Formula  Space group  Theory  Remark  ΔH_mix relative to InVO₄ (P2/c) and GaVO₄ (P2/c) [meV per atom]
Ga1 In3 O16 V4  C2  B1WC  doubtful: it includes the strain energy of another functional's geometry  11.49